{"formula": "SiH* on Ir(111)", "xc": "rev-vdW-DF2", "closest Si(ads)–Ir(surf) contact [Å]": 2.34, "Si–H bond distance in the adsorbate [Å]": 1.50}